First-principles data

β-phase Si₃N₄ (0001) surface with areal densities of 6.0 NH₂/nm² and 6.0 NH/nm², band of the free N-H stretch of hydrogen-bonded NH2 bonded to Hf and Si (the higher in wavenumber of 2 such; one mode per cell) at the reacting site before the step N-H* + N-Hf(NH2)3* → (N)2Hf(NH2)2* + NH3 (earlier: HfCl4 binds at N-H and loses Cl as HCl, then NH3 replaces the grafted group's Cl with NH2, releasing HCl (three times)), 1.5 nm² per periodic cell; DFT (PBEsol) (remark: not checked against measurements); IR band intensity per simulation cell (electric field along the surface normal): 3.1 km/mol
amorphous SiO₂ surface model (OH coverage = 4.1 nm⁻²), band of the wag of CH2 bonded to C and N (mixed with the umbrella of CH3 bonded to C; 2 modes per cell) at the reacting site before the step O-H* + (O)2Hf(NEtMe)2* → (O)3Hf(NEtMe)* + HNEtMe (earlier: Hf(NEtMe)4 binds at O-H and loses NEtMe as HNEtMe, then the grafted group loses NEtMe as HNEtMe to another O-H), 1.5 nm² per periodic cell; r²SCAN+rVV10 (remark: not checked against measurements; one small patch, and a learned potential made the glass); IR band intensity per simulation cell (electric field along the surface normal): 1.3 km/mol
OH/H-terminated Si(100)-(2×1) (one of each per dimer, all OH on the same side of the dimer row), band of the bend of OH bonded to Si (one mode per cell) at the reacting site after the step O-H* + Hf(NEtMe)4 → O-Hf(NEtMe)3* + HNEtMe, 1.2 nm² per periodic cell; DFT (PBEsol) (remark: not checked against measurements; the product may have lower forms); IR band intensity per simulation cell (electric field along the surface normal): 21 km/mol